Crystal, Symmetry, System, Functional, Result
orthorhombic Rb4Cd2PbSn, Amm2, -, DFT-HSE06, mean electron effective mass 0.51 electron masses
RhPd4, R-3m, "neutral Pd vacancy (next to 12 Pd), 35-atom cell", DFT-HSE06, density of states within about 0.4 eV of the Fermi level 1.137 states/eV per atom
trigonal NbW4CN4, P3m1, -, DFT-PBEsol, bulk modulus 388 GPa
orthorhombic Nb6Ta4MoTi, Imm2, -, MACE-MPA-0 (machine-learned potential), volume 17.8 Å³ per atom